Calculated properties

rev-vdW-DF2 predicts that HCHO(a) → HCO(a) + H(a) on the Ru(0001) surface with a preadsorbed oxygen density of 11.8 atoms/nm² (slab area 1.02 × 10⁻¹⁴ cm² per cell) (remark: the barrier may be too high, as the path starts above the reactants' lowest state) has a length of the breaking C-H bond in the transition state of 1.68 Å, a modulus of the imaginary harmonic frequency of the transition structure on a rigid slab of 468 cm^-1, a net charge on the adsorbate at the saddle point (Bader partitioning) of -0.39 e and a ZPE correction to the forward barrier of -0.16 eV.
rev-vdW-DF2 predicts that the reaction Ni(Me-amd)* → Ni(CH3NC(CH3)NCH2)* + H* on Al-terminated NiAl(100) (Me-amd: N,N'-dimethylacetamidinate) (remark: the barrier may be too low, as DFT didn't follow the whole path) has a length of the breaking C-H bond in the transition state of 1.61 Å, a modulus of the imaginary harmonic frequency of the transition structure on a rigid slab of 739 cm^-1, a net charge on the adsorbate at the saddle point (Bader partitioning) of -3.29 e and a ZPE correction to the forward barrier of -0.14 eV.
rev-vdW-DF2 gives the reaction Rh(CH2CHCHCH2)(Cp)* → Rh(CH2CHCHCH)(Cp)* + H* on Rh(111) precovered with 1.9 (Cp) per nm² (1.57 nm² cell) a length of the breaking C-H bond in the transition state of 1.54 Å, a modulus of the imaginary harmonic frequency of the transition structure on a rigid slab of 768 cm^-1, a net charge on the adsorbate at the saddle point (Bader partitioning) of -0.32 e and a ZPE correction to the forward barrier of -0.18 eV.
rev-vdW-DF2 predicts that the reaction Ti(N(CH3)2)3(Cp)* → Ti(CH3NCH2)(N(CH3)2)2(Cp)* + H* on Si-terminated C54-TiSi2(111) precovered with 3.3 N(CH3)2 per nm² (slab area 1.82 × 10⁻¹⁴ cm² per cell) (remark: the surface itself rearranges) has a length of the breaking C-H bond in the transition state of 1.93 Å, a modulus of the imaginary harmonic frequency of the transition structure on a rigid slab of 54 cm^-1, a net charge on the adsorbate at the saddle point (Bader partitioning) of -0.32 e and a ZPE correction to the forward barrier of -0.12 eV.
rev-vdW-DF2 predicts that the dissociation of adsorbed CH3OH into adsorbed CH2OH and H on (CH3)3CN-precovered Mo(110) (2.9 (CH3)3CN per nm²) (slab area 1.75 × 10⁻¹⁴ cm² per cell) has a length of the breaking C-H bond in the transition state of 1.48 Å, a modulus of the imaginary harmonic frequency of the transition structure on a rigid slab of 1093 cm^-1, a net charge on the adsorbate at the saddle point (Bader partitioning) of -0.41 e and a ZPE correction to the forward barrier of -0.15 eV.
rev-vdW-DF2 predicts that the reaction Ir(EtCp)(cod)* → Ir(cyclo[CCH2CH2CHCHCH2CH2CH])(EtCp)* + H* on Ir(111) precovered with 3.7 CO per nm² (1.61 nm² cell, cod: 1,5-cyclooctadiene) has a length of the breaking C-H bond in the transition state of 1.69 Å, a modulus of the imaginary harmonic frequency of the transition structure on a rigid slab of 812 cm^-1, a net charge on the adsorbate at the saddle point (Bader partitioning) of 0.33 e and a ZPE correction to the forward barrier of -0.17 eV.
rev-vdW-DF2 gives the reaction CH2CHCH* → CH2CHC* + H* on Pt(111) a length of the breaking C-H bond in the transition state of 1.51 Å, a modulus of the imaginary harmonic frequency of the transition structure on a rigid slab of 788 cm^-1, a net charge on the adsorbate at the saddle point (Bader partitioning) of -0.08 e and a ZPE correction to the forward barrier of -0.12 eV.
rev-vdW-DF2 predicts that dissociation of adsorbed CH2CH2N(CH2)CH2 into CH2CHN(CH2)CH2* and H* on Al-terminated Ni2Al3(10-11) has a length of the breaking C-H bond in the transition state of 1.62 Å, a modulus of the imaginary harmonic frequency of the transition structure on a rigid slab of 648 cm^-1, a net charge on the adsorbate at the saddle point (Bader partitioning) of -2.10 e and a ZPE correction to the forward barrier of -0.15 eV.
rev-vdW-DF2 gives the reaction Ti(N(CH3)2)2Cl2* → Ti(CH3NCH2)(N(CH3)2)Cl2* + H* on Al-terminated γ-TiAl(110) precovered with 6.6 H per nm² (slab area 1.37 × 10⁻¹⁴ cm² per cell) (remark: the layer has a lower arrangement that the search missed; counts from the reactant's rearranged layer; the top may be too high, as its layer is in a higher form than the reactant's) a length of the breaking C-H bond in the transition state of 2.38 Å, a modulus of the imaginary harmonic frequency of the transition structure on a rigid slab of 378 cm^-1, a net charge on the adsorbate at the saddle point (Bader partitioning) of -2.14 e and a ZPE correction to the forward barrier of -0.20 eV.
rev-vdW-DF2 predicts that the reaction CH3CH(CH3)NCHCNCH(CH3)CH3* → CH3CH(CH3)NCHCNC(CH3)CH3* + H* on Co/Si-terminated CoSi2(110) has a length of the breaking C-H bond in the transition state of 1.75 Å, a modulus of the imaginary harmonic frequency of the transition structure on a rigid slab of 699 cm^-1, a net charge on the adsorbate at the saddle point (Bader partitioning) of -1.87 e and a ZPE correction to the forward barrier of -0.20 eV.
rev-vdW-DF2 predicts that bond cleavage in adsorbed N(CH3)2 yielding CH3NCH2* + H* on the Mo/Si termination of tetragonal MoSi2(110) has a length of the breaking C-H bond in the transition state of 1.66 Å, a modulus of the imaginary harmonic frequency of the transition structure on a rigid slab of 690 cm^-1, a net charge on the adsorbate at the saddle point (Bader partitioning) of -0.58 e and a ZPE correction to the forward barrier of -0.13 eV.
rev-vdW-DF2 predicts that the decomposition of Ni(CH2CHCH2)2* to Ni(CH2CHCH2)(CH2CCH2)* + H* over silicon-terminated NiSi2(111) with preadsorbed nickel (15.6 atoms/nm²) (slab area 1.15 × 10⁻¹⁴ cm² per cell) has a length of the breaking C-H bond in the transition state of 1.82 Å, a modulus of the imaginary harmonic frequency of the transition structure on a rigid slab of 491 cm^-1, a net charge on the adsorbate at the saddle point (Bader partitioning) of -0.51 e and a ZPE correction to the forward barrier of -0.16 eV.
rev-vdW-DF2 predicts that CH2CHCCH(ads) → CH2CHCC(ads) + H(ads) on Ti5Si3(0001) with mixed Si/Ti termination (remark: the program warned about an electronic state) has a length of the breaking C-H bond in the transition state of 1.56 Å, a modulus of the imaginary harmonic frequency of the transition structure on a rigid slab of 680 cm^-1, a net charge on the adsorbate at the saddle point (Bader partitioning) of -1.83 e and a ZPE correction to the forward barrier of -0.16 eV.
rev-vdW-DF2 gives CH3CNC(CH2)CH2(ads) → CH3CNC(CH)CH2(ads) + H(ads) on Al/Cu-terminated θ-CuAl2(101) (remark: the surface itself rearranges) a length of the breaking C-H bond in the transition state of 1.64 Å, a modulus of the imaginary harmonic frequency of the transition structure on a rigid slab of 1063 cm^-1, a net charge on the adsorbate at the saddle point (Bader partitioning) of -1.62 e and a ZPE correction to the forward barrier of -0.14 eV.
rev-vdW-DF2 predicts that the reaction TiCpCl3* → Ti(cyclo[CCHCHCHCH])Cl3* + H* on Al-terminated Al3Ti(110) precovered with 17.1 Al per nm² (slab area 1.4 × 10⁻¹⁴ cm² per cell) (remark: the surface itself rearranges; the barrier may be too low, as DFT didn't follow the whole path; DFT didn't follow the whole path) has a length of the breaking C-H bond in the transition state of 1.36 Å, a modulus of the imaginary harmonic frequency of the transition structure on a rigid slab of 604 cm^-1 and a net charge on the adsorbate at the saddle point (Bader partitioning) of -1.63 e.
rev-vdW-DF2 gives the reaction Co(iPr-amd)2* → Co(CH3CH(CH3)NC(CH3)NC(CH3)CH3)(iPr-amd)* + H* on Co/Si-terminated CoSi(100) precovered with 0.6 iPr-amd per nm² (1.56 nm² cell, iPr-amd: N,N'-diisopropylacetamidinate) (remark: DFT didn't follow the whole path) a length of the breaking C-H bond in the transition state of 1.69 Å, a modulus of the imaginary harmonic frequency of the transition structure on a rigid slab of 811 cm^-1, a net charge on the adsorbate at the saddle point (Bader partitioning) of -0.88 e and a ZPE correction to the forward barrier of -0.19 eV.